PW6B95-D3(BJ)//ωB97X-D3(BJ) gives the reactant complex of the gas-phase insertion MoBr4 + SiF2 → Mo(SiBrF2)Br3 (triplet) (remark: not checked against measurements) an enthalpy at 298 K relative to the separated reactants of -24.7 kJ/mol.